LiSc₃Ru₂ (space group P4/mmm) by r²SCAN -> theoretical density 5.07 g/cm^3, decomposition energy (negative if stable) 18 meV per atom, cohesion energy 4.83 eV per atom, N(EF) 0.48 per eV per atom